Computed values

With HSE06, we obtain for the ZnNiRhHf(100) surface (space group I-4m2) (slab thickness = 6.0 Å) (remark: doubtful: it includes the strain energy of another functional's geometry) a surface formation energy of 2.03 J/m2.
With PBEsol, we obtain for Pb replacing Ga (site 2 of 3) in GaMn (space group R-3m) (1 out of 13) a density of electronic states g(E) within roughly 0.4 eV on either side of the Fermi level of 0.910 states/eV per atom, a spin polarization around the Fermi energy of 21.73 % and a maximum local spin moment of 2.145 μB.
With PBEsol, we obtain for PdBa2PH (space group P21/m) a volume per atom of 24.8 A^3/atom.
Calculations on Ti2TaMo6 (space group C2/m) with HISS yield a theoretical E_gap of 0.00 eV.
Calculations on a neutral Ag-site vacancy in AgTeF6 (space group Fm-3m) (supercell size: 32 atoms) with LDA yield a density of electronic states g(E) within roughly 0.4 eV on either side of the Fermi level of 0.185 states/eV per atom.
Calculations on MgCdZn4P4 (space group C2/m) with PBEsol yield a transverse sound velocity v_t of the polycrystalline aggregate of 2.574 km s⁻¹ and a Debye temperature Θ_D from the average sound velocity of 331.2 K.
With PBEsol+D3, we obtain for Ga2In3Al3P2As6 (space group Cm) (remark: doubtful: it includes the strain energy of another functional's geometry) a ΔE_f of -0.33 eV atom⁻¹.
Calculations on the La6C2N(010) surface (space group C2/m) (slab thickness = 3.6 Å) with PBEsol yield a work function Φ of 2.45 eV.
With HSE06, we obtain for Pt3IrSc2 (space group R-3m) a Debye temperature Θ_D from the average sound velocity of 309.7 K.
With r2SCAN+D3(BJ), we obtain for a sheet of HfTaS2Se2 (space group C2/m) (4 layers) an average nearest-neighbor distance of 2.530 Å, a thickness d from the bottommost to the topmost atom of 21.79 Å and a mean interlayer distance of 6.157 Å.
Calculations on the Hf2Se3(010) surface (space group C2/c) (slab thickness = 22.3 Å) with HSE06 yield a theoretical E_gap of 0.00 eV.
Calculations on Pt5V4Ti (space group P4/mmm) with MACE-MPA-0 (machine-learned potential) yield a c44 of 134.1 GPa, a Poisson's ratio (Hill) of 0.288, an aggregate compressional wave velocity V_P of 5.257 km s⁻¹, a transverse sound velocity v_t of the polycrystalline aggregate of 2.867 km s⁻¹ and a Debye temperature Θ_D from the average sound velocity of 390.4 K.